Calculated properties

Crystal & Symmetry & Functional & Result \\
\hline
trigonal Sr2NiF6 & P-3m1, No. 164 & r²SCAN & largest local spin magnetic moment μ_spin 1.742 Bohr magnetons \\
triclinic Y4Ta2O11 & P-1, No. 2 & r²SCAN & heat of formation -3.70 eV/atom \\